Calculated properties

orthorhombic tin monoxide (#31), In dopant on a Sn site, in the growth that favours it most by r2SCAN+rVV10 with HSE06 band edges (remark: further charges may be stable) -> midgap formation energy 0.91 eV
B-tantalum pentoxide, S dopant on an O site, site 8f at 0.11 0.45 0.97 by r2SCAN with HSE06 band edges (remark: further charges may be stable) -> transition level ε(4+/0) measured from the VBM 2.44 eV, transition level ε(4+/0) measured down from the CBM 2.26 eV
rhombohedral Tm6ReO12 (#148), (14-50) face, top layer Tm2O2 (out of Tm6ReO8), then 2 O, Tm4ReO6 (out of Tm6ReO8) and 2 O, from the bulk band edges by DFT-r2SCAN (remark: 4f levels left out) -> CBM depth below vacuum 1.84 eV
monoclinic Bi2PdZrO6 (#5), Bi vacancy defect, in the growth that favours it most by r2SCAN with HSE06 band edges (remark: further charges may be stable) -> formation energy at the VBM for charge state -3 4.40 eV
Si2Se (Cmcm), P on Se's site by DFT-HSE06 -> transition level ε(0/-) measured from the VBM 0.28 eV, transition level ε(0/-) measured down from the CBM 0.22 eV
tetragonal Ni2CuAl3 (#123), (110) face, top layer Ni2CuAl3, then Ni2CuAl3 by DFT-r2SCAN -> Δz of surface Ni (positive away from the slab center) -0.12 angstrom, Δz of surface Cu (positive away from the slab center) 0.01 angstrom, Δz of surface Al (positive away from the slab center) 0.07 angstrom
tetragonal Mn3P (#82), neutral P vacancy defect, P-rich by DFT-r2SCAN -> energy of formation 2.75 eV
Hg0.943Sr0.057Se (F-43m), random alloy by r2SCAN+rVV10 (remark: The cell didn't keep the structure that is given, since its atoms moved up to 1.9 Å from their sites, so its values are those of a distorted form) -> enthalpy of formation -0.33 eV atom⁻¹